DFT results

compound & system & method & energy relative to the unstrained cell [meV/atom] & mean in-plane stress, positive in tension [GPa] \\
\hline
WZ InAs & -4.5% equibiaxial strain in (0001) & GFN1-xTB (tight binding) & 30.56 & -3.895 \\